Calculated properties

mTASK predicts that ordered MoS0.5Te1.5 in Pmn2_1 has an electron band mass of 0.68 m_e.